Simulation summary

Within DFT (r2SCAN), tetragonal thallium barium oxide (Tl2Ba3O6) (space group #139) is found to have a shear modulus G of 28 GPa and a Young's modulus of 76 GPa.
hexagonal strontium rhodium arsenide (SrRh6As4) (space group #187) was studied in DFT (LDA), where its shear modulus G equals 74 GPa and its Young's modulus equals 197 GPa.
Within DFT (PBEsol), monoclinic Ta2Ga9Ca8CsSi6TeO42 (space group #5) is found to have a shear modulus G of 39 GPa and a Young's modulus of 104 GPa.
Within DFT (r2SCAN), trigonal intermetallic Pt4AgAu (space group #156) is found to have a shear modulus G of 51 GPa and a Young's modulus of 143 GPa.
ScIn3O6 (space group Ia-3) was studied in DFT (r2SCAN), where its shear modulus G equals 67 GPa and its Young's modulus equals 178 GPa.
Within DFT (r2SCAN), orthorhombic cobalt tin germanide (CoSn2Ge) (space group #64) is found to have a shear modulus G of 51 GPa and a Young's modulus of 123 GPa.
Within DFT (r2SCAN), triclinic magnesium platinum aluminum oxide (MgPtAl2O6) (space group #2) is found to have a shear modulus G of 116 GPa and a Young's modulus of 295 GPa.
orthorhombic scandium hafnium tungsten carbide (ScHfW3C5) (space group #51) was studied in DFT (r2SCAN), where its shear modulus G equals 221 GPa and its Young's modulus equals 538 GPa.
Within r2SCAN+rVV10, monoclinic Hg3Cd4O7HCl (space group #10) is found to have a shear modulus G of 17 GPa and a Young's modulus of 45 GPa.
Within DFT (r2SCAN), Ba3ScPt2Zn2O3 (space group P4/nmm) is found to have a shear modulus G of 30 GPa and a Young's modulus of 76 GPa.
Within DFT (r2SCAN), orthorhombic bismuth indium tin oxide (BiInSn2O8) (space group #71) is found to have a shear modulus G of 79 GPa and a Young's modulus of 206 GPa.
rhombohedral magnesium platinum telluride (MgPt2Te2) (space group #166) was studied in DFT (r2SCAN), where its shear modulus G equals 35 GPa and its Young's modulus equals 93 GPa.